Within Stillinger-Weber (force field), tetragonal SSeZn2 (I-42d, No. 122) (-1% (110) biaxial strain) is found to have an energy relative to the unstrained cell of 2.000 meV/atom and a mean in-plane stress, positive in tension of -1.501 GPa.

Within r2SCAN, In4S2Te3Se (P1) (+2% biaxial strain in the (010) plane) is found to have an energy relative to the unstrained cell of 2.691 meV/atom and a mean in-plane stress, positive in tension of 0.634 GPa.

Within PET-MAD-S 1.6 (machine-learned potential), rhombohedral Ag3AuSeTe (R3, No. 146) ((0001) plane strained biaxially by +1.6%, remaining dimensions unchanged) is found to have an energy relative to the unstrained cell of 2.935 meV/atom and a mean in-plane stress, positive in tension of 1.156 GPa.

Within r2SCAN, orthorhombic SSc2Se2 (Immm, No. 71) ((001) plane strained biaxially by +3%, remaining dimensions unchanged) is found to have an energy relative to the unstrained cell of 20.58 meV/atom and a mean in-plane stress, positive in tension of 4.548 GPa.

Within PBEsol, monoclinic Cd2PbSeTe2 (Cm, No. 8) (under uniaxial strain of +1.5% in the [010] direction) is found to have an energy relative to the unstrained cell of 0.713 meV/atom and a uniaxial stress, positive in tension of 0.431 GPa.

Within r2SCAN, AgCu2I4 (P-42m) (-1.2% biaxial strain in the (001) plane) is found to have an energy relative to the unstrained cell of 0.831 meV/atom and a mean in-plane stress, positive in tension of -0.329 GPa.

tetragonal GeHf2 (I4/mcm, No. 140) (under uniaxial strain of +1.5% in the [100] direction) was studied in HSE06, where its energy relative to the unstrained cell equals 2.619 meV/atom and its uniaxial stress, positive in tension equals 3.141 GPa.

cubic Au2GaMn (Fm-3m, No. 225) (under uniaxial strain of +2.4% in the [110] direction) was studied in MACE-MPA-0 (machine-learned potential), where its energy relative to the unstrained cell equals 1.010 meV/atom and its uniaxial stress, positive in tension equals 0.837 GPa.

Within PET-OMat-S (machine-learned potential), rock-salt HfC (Fm-3m) (+1.5% uniaxial strain along [110], other dimensions held) is found to have an energy relative to the unstrained cell of 3.804 meV/atom and a uniaxial stress, positive in tension of 6.464 GPa.

Within MS1, alpha-SSn (-2.25% (001) biaxial strain) (remark: doubtful: the cell may not be fully relaxed) is found to have an energy relative to the unstrained cell of 0.579 meV/atom and a mean in-plane stress, positive in tension of -0.675 GPa.

chalcopyrite CuInSe2 (I-42d, No. 122) (+0.8% (110) biaxial strain) was studied in r2SCAN, where its energy relative to the unstrained cell equals 1.023 meV/atom and its mean in-plane stress, positive in tension equals 0.826 GPa.

monoclinic Co2NiP6Si3 (C2, No. 5) (+2.4% (010) biaxial strain) was studied in HSE06, where its energy relative to the unstrained cell equals 8.980 meV/atom and its mean in-plane stress, positive in tension equals 3.716 GPa.

trigonal S2Se4Sn3 (P3m1, No. 156) (under uniaxial strain of -1% in the [0001] direction) was studied in rVV10, where its energy relative to the unstrained cell equals 0.226 meV/atom and its uniaxial stress, positive in tension equals -0.283 GPa.

hexagonal N (P63/mmc, No. 194) (under uniaxial strain of +3% in the [11-20] direction) was studied in r2SCAN+rVV10, where its energy relative to the unstrained cell equals 0.070 meV/atom and its uniaxial stress, positive in tension equals 0.130 GPa.

Within vdW-DF3-opt1, MnAl5 (P-62m) (+1% biaxial strain in the (0001) plane) is found to have an energy relative to the unstrained cell of 2.343 meV/atom and a mean in-plane stress, positive in tension of 2.546 GPa.

Within r2SCAN, body-centered tetragonal OZn (uniaxial strain ∥ [001]: +2.4%, transverse dimensions constant) is found to have an energy relative to the unstrained cell of 5.076 meV/atom and a uniaxial stress, positive in tension of 5.344 GPa.

Within MACE-MPA-0 (machine-learned potential), Zr4GeSi (I422) (-3% biaxial strain in the (100) plane) is found to have an energy relative to the unstrained cell of 25.48 meV/atom and a mean in-plane stress, positive in tension of -7.164 GPa.

Within GFN1-xTB (tight binding), hexagonal GeSn (P-6m2, No. 187) (uniaxial strain ∥ [0001]: -3%, transverse dimensions constant) is found to have an energy relative to the unstrained cell of 9.426 meV/atom and a uniaxial stress, positive in tension of -3.626 GPa.

orthorhombic Si5Sn (Imm2, No. 44) (under uniaxial strain of -4.5% in the [001] direction) was studied in LDA, where its energy relative to the unstrained cell equals 13.79 meV/atom and its uniaxial stress, positive in tension equals -4.226 GPa.

HfS (I41md) (-3% biaxial strain in the (001) plane) was studied in r2SCAN+SOC, where its energy relative to the unstrained cell equals 33.46 meV/atom and its mean in-plane stress, positive in tension equals -10.86 GPa.

Within r2SCAN, tetragonal CGa4O4 (I-4, No. 82) (under uniaxial strain of +1.5% in the [110] direction) is found to have an energy relative to the unstrained cell of 1.154 meV/atom and a uniaxial stress, positive in tension of 1.937 GPa.

tetragonal As2Cd (I4122, No. 98) (under uniaxial strain of +1.6% in the [001] direction) was studied in r2SCAN, where its energy relative to the unstrained cell equals 1.325 meV/atom and its uniaxial stress, positive in tension equals 1.045 GPa.

hexagonal B2Nb (-1.6% (10-10) biaxial strain) was studied in PET-OMAD-S (machine-learned potential), where its energy relative to the unstrained cell equals 7.924 meV/atom and its mean in-plane stress, positive in tension equals -9.381 GPa.

monoclinic Cl4SeTe3Zr2 (Cm, No. 8) (sheared by +1.5% between the [100] and [010] axes) was studied in PBEsol (remark: doubtful: it relaxed to a cell whose proportions differ from the given one's by over 8%), where its energy relative to the unstrained cell equals 0.477 meV/atom and its shear stress equals 0.364 GPa.